Simulation summary

DFT (r2SCAN) run on rhombohedral Ga4Ir2CoLa (No. 166) finished: sizes of spin moments (with spin-orbit coupling, Co) = 1.13 μB
DFT (r2SCAN) run on cubic ytterbium(II) hydride finished: sizes of spin moments (with spin-orbit coupling, Yb) = 0.15 μB
DFT (r2SCAN) run on orthorhombic GaAuNbTi (No. 47) finished: sizes of spin moments (with spin-orbit coupling, Ti) = 0.43 μB
r2SCAN+U run on RaCr(AsO4)2 (C2/m) finished: sizes of spin moments (with spin-orbit coupling, Cr) = 1.73 μB
r2SCAN+U run on triclinic FeTl2SbO6 (No. 1) finished: sizes of spin moments (with spin-orbit coupling, Fe) = 3.44 μB
r2SCAN+U+rVV10 run on monoclinic Ga2MnI6Cl2 (No. 12) finished: sizes of spin moments (with spin-orbit coupling, Mn) = 4.51 μB
r2SCAN+rVV10 run on orthorhombic NpO5C (No. 44) finished: sizes of spin moments (with spin-orbit coupling, Np) = 0.70 μB
DFT (r2SCAN) run on monoclinic Pt4Co3Nb2 (No. 12) finished: sizes of spin moments (with spin-orbit coupling, Co) = 1.89 μB, net spin moment (with spin-orbit coupling) = 5.46 μB per formula unit
r2SCAN+rVV10 run on TlCe2S6 (Immm) finished: sizes of spin moments (with spin-orbit coupling, Ce) = 0.52 μB, net spin moment (with spin-orbit coupling) = 0.97 μB per formula unit
r2SCAN+rVV10 run on rhombohedral FrCmSe2 (No. 166) finished: sizes of spin moments (with spin-orbit coupling, Cm) = 6.60 μB
DFT (r2SCAN) run on Cr2Pd9Te (P4/mmm) finished: sizes of spin moments (with spin-orbit coupling, Cr) = 3.41 μB
r2SCAN+rVV10 run on trigonal NpTlCl6 (No. 163) finished: sizes of spin moments (with spin-orbit coupling, Np) = 1.95 μB, net spin moment (with spin-orbit coupling) = 1.84 μB per formula unit